DFT results

crystal & symmetry & system & theory & result \\
\hline
CaMgLa2 & P4/mmm & Sr substituting for Ca, 1 in 8 & LDA & D(E) averaged from about 0.4 eV below to about 0.4 eV above EF 1.367 states/eV per atom \\
AlPd2ScSr & I-4m2 & neutral palladium vacancy, 25-atom supercell & HSE06 & D(E) averaged from about 0.4 eV below to about 0.4 eV above EF 0.590 states/eV per atom \\
V6TeSe & Pm-3 & - & AM05 & D(E) averaged from about 0.4 eV below to about 0.4 eV above EF 0.626 states/eV per atom; E_mix (ref. V3Te and V3Se, both Pm-3n) 28.41 meV/atom \\
Al2Zn2La & I4/mmm & substitutional germanium impurity at the aluminum site, 1 out of 10 & PBEsol & D(E) averaged from about 0.4 eV below to about 0.4 eV above EF 0.303 states/eV per atom \\